Within GGA-PBE, ordered Al0.25Ga0.75P [P-43m] is found to have a harmonic mean of the directional hole effective masses of 0.236 m0.
Nb2Se5 [I4/mmm] was studied in r²SCAN, where its average DOS within approximately ±0.2 eV of the Fermi level equals 0.502 states/eV per atom.